Calculations on the recoil ejection of O from the surface of O/Al(100) at a coverage of 3.1 atoms/nm² (10.07 eV O recoil perpendicular to and away from the surface, outermost site, 3 O–Al surface bonds, cell area 1.27 nm², 0 K, one run) with r2SCAN molecular dynamics yield a rise of the O (at 4.98 fs) of 0.54 Å, a rise of the O (at 10.54 fs) of 1.07 Å, a rise of the O (at 16.14 fs) of 1.51 Å, a rise of the O (at 24.48 fs) of 2.04 Å, a rise of the O (at 34.44 fs) of 2.57 Å and a rise of the O (at 44.01 fs) of 3.00 Å.
Calculations on the recoil ejection of O from the surface of clean monoclinic WO3(001) surface (single trajectory, topmost O bonded to 1 surface W atom and given 8.301 eV of kinetic energy along the outward normal, 1.08 nm² supercell, T = 0 K) with r2SCAN molecular dynamics yield a rise of the O (at 5.83 fs) of 0.53 Å, a rise of the O (at 14.12 fs) of 1.05 Å, a rise of the O (at 26.5 fs) of 1.56 Å and a rise of the O (at 43.75 fs) of 2.06 Å.